Sr<sub>2</sub>ZrTiO<sub>6</sub> (P2<sub>1</sub>/c) / MS1 / calculated band gap: 3.20 eV
RuRhAl<sub>4</sub> (Cmmm) / mBEEF / calculated band gap: 0.00 eV
Sn<sub>7</sub>Ge<sub>5</sub> (Cm) / GGA-PBEsol / calculated band gap: 0.00 eV
orthorhombic iron disilicide, -3% (010) biaxial strain / GLLB-SC / calculated band gap: 1.34 eV; vs expt.: unstrained FeSi2 (β, orthorhombic, Cmce): band gap 0.87 eV (298 K, direct)
Ca<sub>2</sub>PbI<sub>6</sub> (P-31m) / vdW-DF3-opt2 / calculated band gap: 3.24 eV
In<sub>2</sub>Al<sub>3</sub>As<sub>4</sub>Sb (Imm2) / DD-r2SCANH / calculated band gap: 1.50 eV
KAgCl3 (C2/c) / GGA-PBEsol / calculated band gap: 0.00 eV
chromium nitride (I4/mmm), [100] axis strained uniaxially by -1% / TASK / calculated band gap: 0.00 eV
CoPtGeSi<sub>3</sub> (R3m) / r2SCAN-L / calculated band gap: 0.00 eV
Na<sub>3</sub>Li<sub>3</sub>Zn<sub>2</sub>NiO<sub>6</sub> (P31m) / revTPSS / calculated band gap: 0.00 eV
Ba5Sb2OTe (P4/mmm) / HSE / calculated band gap: 1.10 eV
Sc<sub>4</sub>RhCu<sub>2</sub>In (R-3m), pressurized to 4 GPa / GGA-PBEsol / calculated band gap: 0.00 eV